α-cristobalite SiO2(101) with 4.9 single silanols per nm², reaction O-H* + ZnMe2 → O-ZnMe* + CH4 (first ligand exchange), 1.63 nm² cell by HSE06-D3(BJ)//r2SCAN+rVV10 (remark: r2SCAN+rVV10 missed its lab check on barriers) => transition-state energy above the adsorbed reactants 0.65 eV, ETS relative to the separated reactants 0.11 eV, reverse barrier height measured from the adsorbed product state 1.53 eV, overall energy barrier including desorption (largest rise from any state to a subsequent one) 0.65 eV